Computed values

## gas-phase reaction SiCl3(OiPr) → SiCl3(OH) + propene
CCSD(T)//PBE0-D3(BJ) results
remark: not checked against measurements
ΔH_rxn at 298 K: 66.2 kJ mol⁻¹